PBE+D3(BJ) predicts that a nanosheet of Mo3SnTe8 has a computed band gap of 0.00 eV.
r2SCAN+rVV10 gives GeSi4 (space group R-3m) a computed band gap of 0.68 eV. When Si0.8Ge0.2 (alloy, amorphous) is measured, the optical gap is 1.62 eV (film, hydrogenated (a-Si1-xGex:H), glow discharge).
PW91 gives YMnSi (space group No. 129) a computed band gap of 0.00 eV.
HSE06 gives AlNbO4 (space group P-4m2) a computed band gap of 3.47 eV.
PBEsol predicts that ordered Mo3Al0.5In0.5 (space group No. 200) has a computed band gap of 0.00 eV.
PBE0@PBE predicts that NaLiSe (space group No. 216) (-1.5% biaxial strain in the (001) plane) has a computed band gap of 4.10 eV.
PBEsol predicts that BaPbPI (space group No. 25) (at 0.5 GPa) (remark: doubtful: the gap is so narrow that the bands may be crossed or inverted) has a computed band gap of 0.05 eV.
PBEsol+SOC gives PtCu3 (space group No. 12) (-2.25% biaxial strain in the (100) plane) a computed band gap of 0.00 eV. In the lab, unstrained PtCu3 (disordered fcc (A1), Fm-3m) shows a band gap of 0 eV (metallic, no gap).